{"formula": "P at the Σ5 (310)[001] symmetric tilt grain boundary in fcc Rh", "case": "substituting for Rh 0.6 Å from the boundary plane, one solute atom per 0.91 nm²", "xc": "r2SCAN", "remark": "this method missed its lab check", "energy of the segregated solute minus that of the solute on a substitutional site in bulk Rh [eV]": -1.41}